First-principles data

When Re substituting for Hf in free-standing monolayer 1T-HfSe2 is calculated with rev-vdW-DF2 (remark: not checked against measurements), the formation energy when neutral (from hcp Re and hcp Hf) is 4.49 eV.
When the reaction MoO2Cl2 → MoO2Cl* + Cl* at a full inhibitor layer of bis(dimethylamino)dimethylsilane (bound by SiMe2(NMe2)2 → SiC4H12N* + C2H6N*; 1.1 per nm²), less one molecule per cell, on bare TiN(100) (1.78 nm² cell) is calculated with r2SCAN+rVV10 (remark: not checked against measurements; its electronic state is in doubt), the transition-state energy relative to the separated reactants is -4.31 eV, the Ea from the adsorbed state is 0.85 eV, the ETS(inhibited) − ETS(uninhibited), each at its best site is -0.36 eV and the ΔE, separated reactants → adsorbed products is -4.57 eV.
We ran r2SCAN-D4/SMD//B3LYP-D4 on the aqueous-phase reaction between Br2 and InCl2(PH2)(H2O) forming PH2Br and InBrCl2(H2O) (1 M undissociated species in pure water, implicit solvent only) (remark: checked against only a few measurements) and found that its reaction free energy at 25 °C is -175.8 kJ/mol.
We ran PBEsol on Ruddlesden-Popper-type Sr3Ti2O7 with barium substituting for 2 of the strontium atoms in 2 formula units (lowest arrangement found, stress-free, space group I4/mmm, the ideal Ruddlesden-Popper cell's axes a ≤ b, single domain at 0 K and fixed strain) (remark: the same calculation in r2SCAN+rVV10 missed its lab check; functionals disagree over twofold along one direction) and found that its smallest principal value of the zero-frequency dielectric tensor is 32.0, its intermediate principal static relative permittivity is 371 and its largest principal zero-frequency dielectric constant is 398.
When an O vacancy holding two H in amorphous In-Ga-Zn oxide (In:Ga:Zn = 5:1:6) is calculated with HSE06 (relaxed in HSE06) (remark: a learned potential made the glass; not checked against measurements; a larger cell would probably lower r2SCAN's barrier at some sites), the between-site standard deviation of the minimum single-jump migration energy Em for going from two H on metal atoms to one on metal and one in an OH group at charge 0 is 0.22 eV and the site-to-site spread (1σ) in the lowest elementary-step reaction barrier from two metal-coordinated H to H2 at charge 0 is 0.19 eV.
We ran B2GP-PLYP-D3(BJ)//ωB97X-D3(BJ) on the gas-phase dissociative electron attachment e⁻ + W(NtBu)2(NMe2)2 → W(NtBu)2(NMe2) + NMe2⁻ (remark: not checked against measurements) and found that its thermodynamic threshold energy at 0 K is 3.42 eV.
We ran transition-state theory on r2SCAN+rVV10 on bis(cyclopentadienyl)ruthenium adsorbed on amorphous SiO2 with 4.1 OH/nm² (in-plane cell area 1.45 nm²) (remark: not checked against measurements; one patch of a glass that a learned potential made; the slab has a lower form) and found that its activation energy for molecular desorption from the Arrhenius equation at 250 °C is 0.91 eV, its log10 of the desorption prefactor of the molecularly adsorbed species in s⁻¹ at 250 °C is 16.6, its log10 of the first-order rate constant for molecular desorption in s⁻¹ at 150 °C is 5.7, its log10 of the first-order rate constant for molecular desorption in s⁻¹ at 250 °C is 7.8, its log10 of the first-order rate constant for molecular desorption in s⁻¹ at 350 °C is 9.2 and its log10 of the first-order rate constant for molecular desorption in s⁻¹ at 450 °C is 10.2.
When the band of the Si-C stretch of CH3 bonded to Si (mixed with the motion of the slab's own bonds; 9 modes per cell) on Si(111), with one CH3 on each top Si atom (1.2 nm² cell) is calculated with r2SCAN+rVV10, the lowest harmonic normal-mode frequency within the band is 657 1/cm and the harmonic wavenumber of the highest mode in the band is 680 1/cm.
When the reaction Mo(HN(CH3)2)(N(CH3)2)3(NH)* → Mo(N(CH3)2)3(NH)* + HN(CH3)2* on Mo/N-terminated β-Mo2N(001) is calculated with rev-vdW-DF2 (remark: this method puts whole depositions too far uphill), the ΔEr (each adsorbed species calculated separately) is -1.03 eV.
When an O atom (bonded to 3 In; 2.47 Å from the defect) at an O vacancy holding two H (charge +2; as one H on metal and a hydroxyl; the missing O was bonded to 3 In; nearest metals In at 1.8 Å, In at 2.5 Å, In at 2.7 Å, Zn at 3.3 Å and In at 3.5 Å) in amorphous In-Ga-Zn oxide (In:Ga:Zn = 3:1:1) is calculated with r2SCAN (remark: not checked against measurements; a learned potential made the glass; without the cell's charged background, about 0.2 eV higher per unit of positive charge; with the core hole its sign may differ), the initial-state O 1s core-level binding energy shift relative to the O average in the defect-free film is -0.39 eV and the initial-state contribution to the O 1s binding energy shift, referenced to the same atom with no defect present is -0.12 eV.
When antipolar orthorhombic (Pbca) ZrO2 with Gd on 12.5% of the cation sites and Nb on 12.5% of the cation sites (stress-free, one quasi-random Zr24Gd4Nb4O64 cell) is calculated with r2SCAN (remark: not checked against measurements), the energy difference from the polar Pca2_1 phase, E − E(Pca2_1) is -3.2 meV per formula unit.
When an O atom (bonded to 1 In, 2 Ga and 1 Zn; 3.46 Å from the defect) at interstitial H (charge -1; as a hydroxyl; nearest metals Zn at 2.4 Å, Zn at 2.5 Å, Ga at 2.5 Å, Ga at 2.5 Å and In at 2.8 Å) in InGaZnO4 in the amorphous state is calculated with HSE06 on r2SCAN geometries (remark: such values missed their lab check; a learned potential made the glass; metals trap two of the electrons, and in HSE06 such forms are almost never as stable as charge +1), the ¹⁷O quadrupole coupling C_Q (eQV_zz/h) is 2.16 MHz.
We ran harmonic transition-state theory on rev-vdW-DF2 on the formation of HCl* and Zn* from ZnCl* and H* on Rh(111) (remark: this method missed its lab check on barriers; no saddle, and the path may rise further) and found that its log₁₀(k1/s⁻¹), forward step, per site with θ = 1 for each adsorbed reactant, T = 200 °C is 0.0, its log₁₀(k1/s⁻¹), forward step, per site with θ = 1 for each adsorbed reactant, T = 300 °C is 2.4, its log₁₀(k1/s⁻¹), forward step, per site with θ = 1 for each adsorbed reactant, T = 400 °C is 4.1 and its base-10 logarithm of the per-site reverse rate constant in s⁻¹ at 300 °C and unit coverages is 12.7.
When the selenium–niobium neutral-atom pair in isolation (lowest-lying state found, unrestricted orbitals) is calculated with scalar-relativistic CCSD(T) (remark: less sure, as one determinant describes the pair poorly; unlike r2SCAN's), the Nα − Nβ at R = 1.2 Å is 1.
When a threefold-coordinated Si atom with one dangling bond and three N neighbours, near the interface between Si3N4 and the polar faces of GaN (5.1 Å into the amorphous Si3N4 from interface 2, the N face, (000-1), of GaN against Si3N4, total charge 0, reaction: Si• + HF → Si-F + H) is calculated with HSE06 (remark: one path at one site in one model; a higher saddle may be missing; more than one step, with one saddle converged; not checked against measurements), the energy of the transition state with respect to the neutral dangling bond plus free HF is 0.27 eV.
We ran rev-vdW-DF2 on the elementary step HCOOH* + * → HCOO* + H* on Ir(111) (remark: not checked against measurements) and found that its ΔEr (each adsorbed species calculated separately) is -0.62 eV.